First-principles data

Task: estimate the r2SCAN+rVV10 result for TaOBr3 in C2/m.
Answer: compression modulus 26 GPa

Q: What does r2SCANh give for monoclinic TiZr3Pb4O12 in Pm, no. 6?
A: The magnetic moment is 0.00 μB per atom.

Q: What does r2SCAN+rVV10 give for cubic TlRbCsAsTe3 in P2_13, no. 198?
A: The density ρ is 5.21 g/cm³, the formation energy ΔEcp relative to the most competing phases is 20 meV per atom and the cohesive energy is 2.75 eV per atom.

Task: estimate the r2SCAN+U result for cubic NiZn6O8 in Fm-3m, no. 225.
Answer: magnetic moment 0.00 μB per atom